{"compound": "TaRh2CuAl8", "space_group": "Cmmm", "method": "PW91", "remark": "doubtful: it includes the strain energy of another functional's geometry", "energy of formation [eV/atom]": -0.32}
{"compound": "SrFeCO2", "space_group": "P4/mmm", "system": "-1.5% uniaxial strain along [001]", "method": "PW91+U", "density of states within about 0.2 eV of the Fermi level [states/eV per atom]": 0.254, "spin polarisation near the Fermi level [%]": 11.26, "largest spin moment on one atom [μB]": 3.146, "energy relative to the unstrained cell [meV/atom]": 1.755, "uniaxial stress, positive in tension [GPa]": -2.969}
{"compound": "EuPt4Ga4", "space_group": "P63/mmc", "method": "PBE+U", "energy of formation [eV/atom]": -0.65}
{"compound": "ZrN", "space_group": "P63/mmc", "system": "-0.8% biaxial strain in the (0001) plane", "method": "DFT (PBEsol)", "lowest optical phonon at the zone centre (negative if imaginary) [cm⁻¹]": 183.9}
{"compound": "Nb2CN", "space_group": "P4/mmm", "method": "DFT (r2SCAN)", "remark": "doubtful", "density of states within about 0.4 eV of the Fermi level [states/eV per atom]": 0.457}
{"compound": "CaTi4O8", "space_group": "R-3m", "method": "DFT (PBEsol)", "density of states within about 0.4 eV of the Fermi level [states/eV per atom]": 0.475}
{"compound": "WMo", "space_group": "Ama2", "method": "DFT-LDA", "remark": "doubtful", "density of states within about 0.2 eV of the Fermi level [states/eV per atom]": 0.438}
{"compound": "TaWC2", "space_group": "P4/mmm", "system": "+3.6% biaxial strain in the (100) plane", "method": "CHGNet 0.3.0 (machine-learned potential)", "energy relative to the unstrained cell [meV/atom]": 13.79, "mean in-plane stress, positive in tension [GPa]": 6.017}